DFT results

GaSb in F-43m, Sb-site C at the 90° Ga-core Shockley partial, Burgers vector 1/6⟨112⟩, line along ⟨110⟩, glide plane (111), core structure: glide set, with the double-period reconstruction, one defect per 17.3 Å of line by DFT (r2SCAN) -> distance from C to its nearest atom (in the bulk, charge -1) 2.07 Å, Löwdin charge of C (in the bulk, charge -1) -0.71 e
SiC in P63mc, C replacing Si at the C-core 90-degree Shockley partial dislocation in the basal plane, 4H polytype, Burgers vector 1/3⟨1-100⟩, line along ⟨11-20⟩, glide plane (0001), core structure: glide set, with the single-period reconstruction, one defect per 12.3 Å of line by DFT (r2SCAN) -> distance from C to its nearest atom (at the core, charge 0) 1.58 Å, Löwdin charge of C (at the core, charge 0) 0.11 e, distance of its best site from the core's centre (charge 0) 2.3 Å, excess Voronoi volume of its best site in the clean core (charge 0) -5.9 %
AlAs in F-43m, As-site C at the 30° Al-core Shockley partial, Burgers vector 1/6⟨112⟩, line along ⟨110⟩, glide plane (111), core structure: glide set, with its core atoms paired along the line, one defect per 16.1 Å of line by DFT (r2SCAN) -> distance from C to its nearest atom (at the core, charge +1) 1.93 Å, Löwdin charge of C (at the core, charge +1) -1.07 e, distance of its best site from the core's centre (charge +1) 3.0 Å, excess Voronoi volume of its best site in the clean core (charge +1) -0.2 %